First-principles data

crystal & system & theory & remark & result \\
\hline
(101)-oriented alpha-cristobalite SiO$_{2}$ with 4.9 Q3 Si-OH surface sites per nm² & band of the Si-O stretch of OH bonded to In and Si (one mode per cell) at the reacting site after the step O-H* + InMe3 → O-InMe2* + CH4, slab model with a cell area of 1.6 nm² & r²SCAN+rVV10 & not checked against measurements; the product may have lower forms & infrared intensity (per cell, field normal to the surface) 59 km/mol \\
O vacancy with 2 Al in place of Hf and Zr beside it near the interface of orthorhombic Hf0.5Zr0.5O2(100) on amorphous SiO2 & orthorhombic Hf$_{0.5}$Zr$_{0.5}$O$_{2}$ side, distance to interface 1 = 0.3 Å & HSE06 & one site in one model; a metastable level; involves a charge at which the stack's own anions bond to each other; this method missed its lab check & transition level above valence band of orthorhombic Hf0.5Zr0.5O2 (+2/+1) 1.90 eV \\
4H-silicon carbide & chlorine atom occupying a carbon lattice site neighboring a silicon vacancy defect ($\mathrm{Cl_{C}}$–$\mathrm{Vac_{Si}}$), hexagonal C site plus cubic (k) Si site, M(q = 0) = 1 μ_B, M(q = -1) = 0 μ_B & HSE06 & the carrier changes its orbital on the way; such barriers missed their lab check, and real ones can be far lower & classical capture barrier from the configuration-coordinate curves (electron capture at charge 0) 0.43 eV; Marcus capture barrier (electron capture at charge 0) 0.49 eV; Marcus capture barrier (hole capture at charge -1) 1.57 eV \\
substitutional tin (Sn_Ga) near the interface in an amorphous Al$_{2}$O$_{3}$-on-InGa$_{3}$Zn$_{2}$O$_{8}$ stack, both layers amorphous & 1.1 Å from interface 1 in a-InGa$_{3}$Zn$_{2}$O$_{8}$, coordinated by 4 O & r²SCAN & one site in one model; shallow levels aren't counted & stable charge across the gap of amorphous InGa3Zn2O8 1 e \\